Simulation summary

When ZrVO4 in C2/m, no. 12 is calculated with r2SCAN+U shifted to the HSE06 gap, the energy at which direct absorption first reaches 1 per micrometre is 3.13 eV, the computed absorption onset relative to the band gap is 0.03 eV, the energy at which direct absorption first reaches 10 per micrometre is 5.15 eV, the linear absorption coefficient (direct transitions, 589 nm) is 0.00 per μm and the ideal PCE at 0.5 μm absorber thickness (direct transitions only) is 3.1 %.
We ran r2SCAN+U shifted to the HSE06 gap on CoPtTaO6 in P4_2nm, no. 102 and found that its energy at which direct absorption first reaches 1 per micrometre is 3.08 eV, its computed absorption onset relative to the band gap is 0.42 eV, its energy at which direct absorption first reaches 10 per micrometre is 3.74 eV, its linear absorption coefficient (direct transitions, 589 nm) is 0.00 per μm and its ideal PCE at 0.5 μm absorber thickness (direct transitions only) is 3.5 %.